Simulation summary

La₂SmInSbAs₂ [No. 129] | r²SCAN | formation energy per atom -1.44 eV per atom
Nb2VO6 [P42/mnm] | r²SCAN | formation energy per atom -2.82 eV per atom
Ag7MnGaSn3Te4Se8 [P1] | r²SCAN+rVV10 | formation energy per atom -0.28 eV per atom
Nb₂O₅ [No. 87] | r²SCAN | formation energy per atom -2.81 eV per atom [lab value: Nb2O5 (phase not stated): formation enthalpy = -454 kcal/mol (298 K)]
TiVInC [No. 186] | r²SCAN | formation energy per atom -0.61 eV per atom
PbSc2Te4 [R-3m] | HSE06+D3 | formation energy per atom -1.09 eV per atom
GeS₂ [No. 14] | HSE06 | formation energy per atom -0.41 eV per atom [lab value: GeS2 (phase not stated): formation enthalpy = -125.4 kJ/mol (298 K)]
AuRh2Te4 [P-1] | r²SCAN+rVV10 | formation energy per atom -0.35 eV per atom
CaBi₂O₄ [No. 12] | r²SCAN+rVV10 | formation energy per atom -1.90 eV per atom
FeNi₅Si [No. 123] | r²SCAN | formation energy per atom -0.20 eV per atom
BaCu₂SnSe₄ [No. 152] | r²SCAN+rVV10 | formation energy per atom -0.86 eV per atom
VS [P63/mmc] | r²SCAN+rVV10 | formation energy per atom -1.34 eV per atom [lab value: formation enthalpy = -188 kJ/mol, or -0.974 eV/atom (B8, 298 K)]
pyrochlore-type WO₃ | r²SCAN+U | formation energy per atom -2.15 eV per atom [lab value: WO3 (P21/c): formation enthalpy = -201.45 kcal/mol (298 K, yellow form)]
Ni₃Ir₂Pt₂ [No. 166] | r²SCAN | formation energy per atom -0.03 eV per atom
GdCuO₂ [No. 166] | HSE06 | formation energy per atom -2.42 eV per atom
V₈CoAl [No. 123] | r²SCAN | formation energy per atom -0.11 eV per atom
RbBa7Zr8O24 [Pm-3m] | r²SCAN | formation energy per atom -3.49 eV per atom
Mg₇TiO₉ [No. 149] | HSE06 | formation energy per atom -2.84 eV per atom
delafossite LaCuO₂ | r²SCAN | formation energy per atom -2.50 eV per atom
Cr₃Ti₂WO₁₆ [No. 11] | r²SCAN+rVV10 | formation energy per atom -2.25 eV per atom
Zn₂AlSiPSe₄ [No. 20] | r²SCAN | formation energy per atom -0.73 eV per atom
Pr₇O₈Te₂ [No. 107] | r²SCAN+rVV10 | formation energy per atom -3.17 eV per atom
Sc2Zr2Tl2C3 [R-3m], no spin | r²SCAN | formation energy per atom -0.74 eV per atom
Cs₄VMo₃(SO₄)₈ [No. 147] | r²SCAN+U | formation energy per atom -1.90 eV per atom